| crystal | system | method | remark | a_iso for ⁶⁹Ga [MHz] | principal ⁶⁹Ga hyperfine coupling constant of smallest magnitude [MHz] | ⁶⁹Ga hyperfine principal value (intermediate in magnitude) [MHz] | gallium-69 principal hyperfine parameter A of largest magnitude [MHz] |
|---|---|---|---|---|---|---|---|
| underdense amorphous InGaZnO₄ of density 5.24 g/cm³ | Ga atom (neighbours O at 1.82, 1.83 and 1.83 Å; nearest metal Zn at 2.77 Å; 1.51 Å from the defect) with the most spin in its sphere at an O vacancy (charge +1; the missing O was bonded to 1 Ga and 2 Zn; nearest metals Ga at 1.5 Å, Zn at 1.8 Å, Zn at 2.1 Å, Zn at 3.4 Å and Ga at 3.6 Å) | HSE06 on r2SCAN geometries | not checked against measurements; a learned potential made the glass; this method's Ga and In couplings were 30 to 70% too small in two measured radicals; the isotropic part lacks core polarization; this form is never the stable one in HSE06 | 1007 | 949 | 951 | 1121 |
| amorphous Ga2O3 | Ga atom (neighbours O at 1.94, 1.94, 1.98, 1.99, 2.02 and 2.11 Å; nearest metal Ga at 2.77 Å; 2.63 Å from the defect) at interstitial H (charge 0; as a hydroxyl; nearest metals Ga at 2.1 Å, Ga at 2.5 Å, Ga at 2.6 Å, Ga at 3.0 Å and Ga at 3.0 Å) | HSE06 on r2SCAN geometries | not checked against measurements; a learned potential made the glass; it may ionize in a larger cell; this method's Ga and In couplings were 30 to 70% too small in two measured radicals; the isotropic part lacks core polarization; this form is never the stable one in HSE06 | 85.0 | 83.0 | 83.0 | 89.0 |